First-principles data

Within r2SCAN with HSE06 band edges, As vacancy in Zn2Si2AsP3 (C2) (in the growth that favours it most) is found to have a charge-state +1 formation energy (EF at the VB maximum) of 1.81 eV, a charge-state 0 formation energy (EF at the VB maximum) of 2.52 eV and a charge-state -1 formation energy (EF at the VB maximum) of 3.79 eV.